Calculated properties

A (010) slab of orthorhombic Sc₃NiZn₂ (space group Cmmm) (film thickness 6.9 Å) was studied in PBEsol, where its density of states within about 0.2 eV of the Fermi level equals 1.213 states/eV per atom.
The (110) surface of YScAuAg (space group P4mm) (4.9 Å film) was studied in TM, where its density of states within about 0.2 eV of the Fermi level equals 0.938 states/eV per atom.